{"formula": "beta-silicon carbide", "case": "vacancy-mediated S diffusion on the Si sublattice, path: the lowest for long-range travel, charge +1", "xc": "r2SCAN meta-GGA", "remark": "not checked against measurements", "E_mig [eV]": 5.62, "activation volume for migration (positive when the barrier increases with pressure) [Å³]": 7.5, "strain derivative of the migration barrier for biaxial strain in the (001) plane (tensile positive), minimum over orientations [meV/%]": -281, "strain derivative of the migration barrier for biaxial strain in the (001) plane (tensile positive), maximum over orientations [meV/%]": 129, "min. dE_m/dε over orientations (uniaxial stress ∥ [110], tensile ε > 0) [meV/%]": -168, "maximum strain derivative of the migration barrier over orientations, uniaxial stress along [110] (tensile strain positive) [meV/%]": 145}